First-principles data

## ordered Mg₀.₅Cd₀.₅S [R3̄m], neutral magnesium vacancy, 28 atoms per supercell, pure elements as reference
LAK results
remark: doubtful: it includes the strain energy of another functional's geometry
formation enthalpy: 5.50 eV

## La₂O₃ [C2/m], neutral oxygen vacancy (4-fold site), biaxially strained by -2.4% in the (101̄0) plane, supercell of 30 atoms, oxygen-rich
LDA results
formation enthalpy: 7.06 eV

## SnZnSe₂ [R3m], neutral tin vacancy, 28 atoms per supercell, pure elements as reference
PBE+D3 results
remark: doubtful: it includes the strain energy of another functional's geometry
formation enthalpy: 1.61 eV

## Nb₃CN₂ [P6̄m2], neutral nitrogen-on-carbon antisite defect, 24 atoms per supercell, pure elements as reference
rev-vdW-DF2 results
remark: doubtful: it includes the strain energy of another functional's geometry
formation enthalpy: -2.17 eV

## GaSb, neutral gallium vacancy, gallium-rich, 32 atoms/cell
SevenNet-l3i5 (machine-learned potential) results
formation enthalpy: 1.10 eV

## GeBi₃SbTe₇ [P3m1], neutral bismuth-on-tellurium antisite defect (site 2 of 7), 36 atoms per supercell, pure elements as reference
rev-vdW-DF2 results
remark: doubtful
formation enthalpy: 1.24 eV

## Zr₂Pt₃S₃Se₇ [P3m1], neutral platinum vacancy (site 1 of 3), 45 atoms per supercell, pure elements as reference
PET-OMat-S (machine-learned potential) results
remark: doubtful: it includes the strain energy of another functional's geometry
formation enthalpy: 3.82 eV

## α-cristobalite SiO₂ [P4₁2₁2], neutral silicon vacancy, oxygen-rich, 24 atoms/cell
LDA results
formation enthalpy: 7.06 eV